Calculated properties

formula & symmetry & method & net magnetic moment (non-collinear calculation) [μB per formula unit] \\
\hline
MAX-phase Mn$_2$GaC & - & r2SCAN, by a search for non-collinear orders & 0.00 \\
Fe7 Li4 O12 & P2$_1$, #4 & r2SCAN+U, by a search for non-collinear orders & 0.00 \\
Al1 Fe1 O6 Sr2 & P4/mmm, #123 & r2SCAN+U, by a search for non-collinear orders & 4.13 \\
hexagonal MnNiGe & P63/mmc & r2SCAN, by a search for non-collinear orders & 0.00 \\